Calculated properties

At the PBE+D3(BJ) level, WMoS3Se [#8] (remark: doubtful) shows an electron effective mass of 0.64 m₀. At the LAK level, RuRh [#65] (remark: doubtful: a missing or small moment may come from starting with too little spin, or none) shows a density of states N(E) averaged over approximately EF ± 0.2 eV of 1.513 states/eV per atom and an avg. Fermi velocity vF of 4.449 10⁵ m/s.